With r2SCAN, we obtain for monoclinic Ti2SiGe3(100) surface (C2, No. 5) (film thickness 4.3 Å) (remark: doubtful: it includes the strain energy of another functional's geometry) a surface energy of 1.25 J/m2. Calculations on the (100) surface of Ni2MnGa (I4/mmm) (7.5 Å film) with PBEsol yield a surface energy of 2.14 J/m2.